Simulation summary

ωB97M-V with measured sublimation enthalpies and rev-vdW-DF2's formation energy of the solid run on the reaction Ni(CH2CHCH2)2(g) + 2 SiH2I2(g) → NiSi2(s) + 3 C2H2(g) + 4 H2(g) + 2 I2(g) (remark: this method missed its lab check) finished: change in enthalpy on reaction, ΔH, at 298 K = 6.35 eV
scalar-relativistic r2SCAN run on P–Tl pair (neutral atoms, isolated), positive sign corresponds to δ+ on Tl, lowest electronic state obtained finished: dipole moment μ at an interatomic distance of 2 Å = 1.63 D, dipole moment μ at an interatomic distance of 2.2 Å = 2.21 D, dipole moment μ at an interatomic distance of 2.4 Å = 2.85 D
HSE06 on r2SCAN+rVV10 geometries run on antipolar ZrO₂ (orthorhombic, Pbca, No. 61) with cation-site occupancies of 6.25% La and 6.25% Al and a compensating O-site vacancy fraction of 3.12%, stress-free, Zr₂₈La₂Al₂O₆₂ SQS supercell, one configuration (remark: not checked against measurements; the polar phase is strongly distorted) finished: shift of the highest occupied level from its position in the polar Pca2_1 phase, using anion alignment = 0.02 eV, conduction band edge relative to that of the polar Pca21 phase, with levels aligned at the anions = -0.02 eV
r2SCAN run on In solute at the Cu(111)∥bcc-Ta(110) CSL interface, interfacial solute density of one atom per 0.78 nm², 14:10 surface cells in coincidence at 10.2°, tantalum layer strained by 3.1% and -2.7% (remark: this method missed its lab check; an idealized interface, with no sites tried inside the Ta; the conductor would break within itself first) finished: Rice-Wang change in cleavage work per impurity atom (negative when embrittling), impurity left on the Cu side of the cleaved interface = -0.91 eV, ΔW_sep (solute on the Cu fracture surface) = -0.19 J m⁻²
r2SCAN ΔSCF on r2SCAN+rVV10 geometries run on hydroxylated (-111) face of monoclinic-phase ZrO₂ bearing 4.5 bridging OH groups per square nanometer, C atom (in C4H10O3P; bonded to 2 H, C and P) of reacted BuPO3H2 (split into C4H10O3P (on Zr) and H (on O)), at a coverage of 0.75/nm² (remark: its lab check passed, but had no case like this; other products may be lower) finished: E_B(C 1s) (adsorbate-free surface E_vac = 0, calibrated to one experimental line) = 289.84 eV
PBE0-D3(BJ) run on gaseous CHCCHCCHCHO finished: electric dipole moment = 3.16 D, HOMO eigenvalue = -7.44 eV, computed HOMO-LUMO gap = 5.52 eV, zero-point energy (ZPE) = 198.6 kJ mol⁻¹, standard molar entropy S°_m(298 K) = 353 J/(mol K)
ωB97X-D3(BJ) run on the gas-phase reaction MoOCl4 + HOSiH2OSiH2OH → Mo(OSiH2OSiH2OH)(OH)Cl4, second reactant: a molecular model of a pair of neighbouring silanols; surface modeled: silica finished: q(Mo) (Hirshfeld, reactant 1) = 0.82 e, H-O distance (shorter reacting bond in the second reactant) = 0.96 Å, H-O Mayer bond order (shorter reacting bond in the second reactant) = 0.94, H-O distance (longer reacting bond in the second reactant) = 0.97 Å, H-O Mayer bond order (longer reacting bond in the second reactant) = 0.93
PBEsol + Boltzmann transport with electron-phonon scattering run on D022 HfGa₃ (I4/mmm, No. 139) (remark: the same calculation in r2SCAN missed its lab check) finished: a-axis phonon-limited resistivity at 295 K = 10.8 μΩ-cm, c-axis phonon-limited resistivity at 295 K = 12.0 μΩ-cm, resistivity due to phonon scattering at T = 295 K (1/σ_avg, with σ averaged over directions) = 11.2 μΩ-cm, electron mean free path λ at 295 K, from the ρλ product and the phonon-limited resistivity = 13.3 nm
PBEsol on rescaled r2SCAN geometries run on Os (P6₃/mmc, No. 194), self-supporting film (orientation (0001), thickness 4.1 nm), 19 monolayers, 300 K, transport along [11-20] (remark: not checked against measurements; a lower magnetic state may have been missed) finished: ballistic conductance per unit width = 64.9 G₀/nm, ballistic conductance per unit cross-sectional area = 1.23 ×10¹⁵ S/m², conductance per unit cross section relative to bulk in the ballistic limit = 1.04, conductivity relative to bulk at the same constant relaxation time = 0.979
r2SCAN+rVV10//rev-vdW-DF2 run on MoO₂(CH₃)F(a) → MoO₂F(a) + CH₃(a) on the molybdenum (110) surface (remark: this method puts whole depositions too far uphill) finished: reaction energy at infinite separation of the adsorbed species = -0.58 eV
BEEF-vdW on rev-vdW-DF2 geometries run on bare (100)-oriented copper surface, ordered monolayer of the phosphonic acid C8H19O3P (R-PO(OH)2 → RPO3H* + ½ H2, R = octyl), molecular coverage 5.26 nm⁻², 2 per periodic cell (remark: not checked against measurements; a proton has passed between the heads, so the equation gives their average form) finished: reaction energy per molecule relative to the uncoated surface and gas-phase molecules (negative = favorable) = -1.65 eV
r2SCAN-D4//ωB97X-D3(BJ) run on gas-phase dissociation AlH3(NEtMe2) → AlH3 + NEtMe2 (remark: not checked against measurements) finished: bond dissociation energy D_0 = 1.37 eV
rev-vdW-DF2 run on RhCl(PF₃)₂(a) → RhCl(PF₃)(a) + PF₃(a) on the rhodium (111) surface (remark: this method missed its lab check; it probably has a faster way to split) finished: activation energy from the adsorbed reactant = 0.13 eV, E_TS − E(gas-phase reactant) = -3.20 eV
r2SCAN with HSE06 band edges run on YAl₃N₄ (yttrium aluminum nitride) (Cm, No. 8), O-for-N substitution, ordered alloy, lattice site 2a, coordination shell Al ×2, Y ×2 at avg. 1.99 Å (remark: a further charge may be stable; this method missed its lab check) finished: lowest thermodynamically stable charge state = 0.00 e
scalar-relativistic LDA run on Xe–W pair (neutral atoms, isolated), lowest-energy state found, with respect to the isolated atoms (remark: not checked against measurements; lacks spin-orbit coupling, which matters here) finished: interaction energy at a separation of 2 Å = 4.968 eV, interaction energy at a separation of 2.2 Å = 1.936 eV, interaction energy at a separation of 2.4 Å = 0.761 eV, interaction energy at a separation of 2.6 Å = 0.148 eV, interaction energy at a separation of 2.8 Å = -0.120 eV, interaction energy at a separation of 3 Å = -0.207 eV
r2SCAN-D4//ωB97X-D3(BJ) run on AlBr₂ + Cl⁺ + 2e⁻ channel in the electron ionization of gas-phase AlClBr₂ (remark: not checked against measurements) finished: 0 K thermochemical threshold energy = 17.82 eV
rev-vdW-DF2 on r2SCAN+rVV10 geometries run on methyl-terminated OSG (SiCOH) with Me/Si = 1.0 (Si₂₂C₂₂O₃₃H₆₆ cell), reaction Si-O + H2 → Si-H + H-O of one molecule with one Si-O bond, at the bond with the lowest-energy activated complex found (remark: barely checked against measurements; the glass is a bond-switching model; probably about 0.2 eV too low, to judge by coupled cluster on molecules) finished: activation energy E_a from the lowest-energy pre-reaction state at the bond = 2.47 eV
harmonic transition-state theory on RPBE//rev-vdW-DF2 run on MoSi₂(10-11) surface reaction NH₃* → NH₂* + H* (hexagonal crystal structure, Si-terminated slab) finished: log10 of the forward rate coefficient in s⁻¹ at 200 °C = 4.5, log10 of the forward rate coefficient in s⁻¹ at 300 °C = 5.9, log10 of the forward rate coefficient in s⁻¹ at 400 °C = 6.9, log10 of the backward rate constant in site⁻¹ s⁻¹ at 300 °C and unit coverages = 0.8, base-10 logarithm of the reactive sticking coefficient at 300 °C = -6.6
r2SCAN+rVV10 run on Co (0001), bare, reaction C4H9S* → C4H8 + SH* at a full inhibitor layer of butanethiol (bound by BuSH → C4H9S* + ½ H2; 6.1 per nm²), lateral cell area: 1.47 nm² finished: atoms-in-molecules (AIM) charge of the reacting S atom at the transition state = -0.71 e, atoms-in-molecules (AIM) charge of the reacting H atom at the transition state = 0.18 e
r2SCAN+rVV10 run on oxygen-doped wurtzite AlN (6.25% of the anion sites) with 2.08% compensating cation vacancies, (0001) thin film biaxially strained by +2%, Al₄₇N₄₅O₃ simulation cell (remark: not checked against measurements) finished: c-axis longitudinal speed of sound under open-circuit conditions = 10.48 km/s
r2SCAN run on reduced-density amorphous InGaZnO₄ (ρ = 5.53 g cm⁻³), O atom (bonded to 1 Ga and 2 Zn; 2.87 Å from the defect) at an O vacancy holding one H (charge -1; as H on metal; the missing O was bonded to 2 In and 1 Ga; nearest metals Ga at 2.0 Å, In at 2.6 Å, In at 2.9 Å, Ga at 2.9 Å and Zn at 3.3 Å) (remark: such values missed their lab check; a learned potential made the glass; metals trap two of the electrons, and in HSE06 such forms are almost never as stable as charge +1) finished: ¹⁷O quadrupole coupling C_Q (eQV_zz/h) = 3.75 MHz, asymmetry parameter of the nuclear quadrupole interaction = 0.34
PBEsol run on zinc blende ZnO with Mg on 66.7% of the cation sites, stress-free, one quasi-random Mg32Zn16O48 cell (remark: not checked against measurements) finished: total energy relative to the wurtzite structure = 42.2 meV per formula unit
BEEF-vdW on rescaled rev-vdW-DF2 geometries run on Cl adatom on Ir(100), Cl areal density 1.7 nm⁻², minimum-energy site (remark: the same calculation in rev-vdW-DF2 missed its lab check on pure metals; the real surface reconstructs, unlike this one) finished: adsorption energy (Cl taken from gaseous HCl minus ½ H2, negative if exothermic) = -1.02 eV
HSE06-D3(BJ) on r2SCAN+rVV10 geometries run on one Se atom on free-standing graphene with a six-atom hole (one ring), in its as-landed position finished: size of the largest atomic moment that opposes the main one (in its PAW sphere) = 0.57 μB, size of the largest atomic moment (in its PAW sphere) = 0.57 μB
RPBE on r2SCAN+rVV10 geometries run on t-BaTiO₃(001) (space group P4mm) between TiC(001) electrodes in short circuit, 17 cation planes thick, ending in TiO2, rock-salt TiC strained to fit the film, abrupt single-domain model (remark: the same calculation in HSE06 missed its lab check; the electrode is strained by up to 8.2%; carriers spilled into the film in r2SCAN+rVV10, so barriers and fields reflect a pinned band edge, not the interface) finished: φ_Bn at the interface where P points from the electrode into the film = 0.58 eV, n-type Schottky barrier with polarisation pointing towards the interface = -0.16 eV, hole injection barrier at the electrode from which the polarization points away = 1.31 eV, p-type SBH (polarization into the interface) = 2.05 eV
HSE06-D3(BJ)//r2SCAN+rVV10 run on H-passivated Si(001)-(2×1) with one P atom immediately below the reaction site, reaction H* + H* → H2(g) (recombinative desorption) at neighbouring atoms of two dimers in one row (Si-H and Si-H), 2.36 nm² slab cell (remark: not checked against measurements; its electronic state is in doubt) finished: net reaction energy to the desorbed, separated products = 1.27 eV, pre-desorption reaction energy (to adsorbed products) = 1.20 eV
r2SCAN on r2SCAN+rVV10 geometries run on SiBCN (amorphous, 8 at% H, model formula Si₂₈B₂₄N₅₄C₈H₁₀), one H2O molecule, lowest-energy site in one cell, centered 2.12 Å from the nearest atom of the pristine glass, shortest contact O–Si 1.86 Å (remark: not checked against measurements; the glass is a bond-switching model; for the intact gas, which may also react with the glass) finished: incorporation energy E_inc (free-gas reference, negative means bound) = -0.72 eV
rev-vdW-DF2 run on unmodified Cu₂O (111) surface, ordered monolayer of the thiol C8H18S (R-SH → RS* + H*, R = octyl, H* on a surface anion), molecular coverage 4.84 nm⁻², 3 per periodic cell (remark: this kind of calculation missed its lab check; a non-stoichiometric surface may be more stable; the molecules pull a cation off the surface, and may etch it) finished: height of the monolayer's topmost atom above that of the uncoated surface, excluding hydrogen atoms = 10.1 angstrom
PBEsol ΔSCF on r2SCAN+rVV10 geometries run on clean NiSi(010) surface (indexed in Pnma with b as the shortest axis), surface Ni atom (bonded to 4 Si, and to N of the adsorbate; 0.3 Å above the adsorbate-free surface's top heavy atom) beside intact adsorbed N2, at a coverage of 0.89/nm² (remark: its lab check passed, but had no case like this; the thin slab distorts; the surface is metastable, as it has a lower form; its calibration, in a metal, may not carry over) finished: Ni 2p3/2 core-level binding energy relative to E_F (calibrated against one experimental peak) = 853.20 eV
r2SCAN run on Al (Fm-3m), cleavage through a sheet of Mo on Al sites in the (111) plane, 3.63 Mo per nm² or 1 per 4 primitive cells of the plane, neutral cell, cut between atomic planes 2.30 Å apart (remark: not checked against measurements) finished: relaxed W_sep (total for the two surfaces) = 2.15 J m⁻²
r2SCAN + one-dimensional multiphonon theory with HSE06 coupling run on Si, interstitial Co atom, M_tot = 2 μ_B at q = +1, M_tot = 1 μ_B at q = 0 (remark: the spin is unsure; such values missed their lab check badly, and real capture can be far faster) finished: direct multiphonon hole capture cross-section at 300 K, charge state 0 = 1.7e-24 cm²
r2SCAN ΔSCF on HSE06 geometries run on m-HfO₂(001) on a-SiO₂, O atom (bonded to 4 Hf at 2.07 to 2.30 Å; 2.1 Å from the defect's centre; 5.2 Å into the monoclinic HfO2 from the interface) at interstitial H (charge -1; 4.5 Å into the monoclinic HfO2 from the interface) in a stack (remark: atoms' shifts narrowly missed their lab check; one small model of the interface) finished: ΔE_B(O 1s) relative to the average inside defect-free monoclinic HfO₂ = -0.29 eV